Computed values

At the DFT-PBE level, Co2ZrHfMg3Ba2 (Pm) shows an average bond length from Zr to its 2 closest atoms of 2.495 Å and an average bond length from Hf to its 2 closest atoms of 2.487 Å.